Calculated properties

r2SCAN ΔSCF on r2SCAN+rVV10 geometries gives a Cl atom (bonded to Zr; one of 2 alike) of intact adsorbed ZrCl4 on F/AlN(0001) at θ = 0.75 F per surface Al (areal coverage of 1.00 per square nanometer) (remark: its lab check passed, but had no case like this; the slab has an unscreened polarization field; the slab's own field lowers the top's lines by roughly 0.55 eV against the substrate's; a bond of the surface opens) a binding energy Eb of the chlorine 2p3/2 level with respect to the vacuum level of the surface without adsorbates (calibrated to one measured line) of 204.87 eV.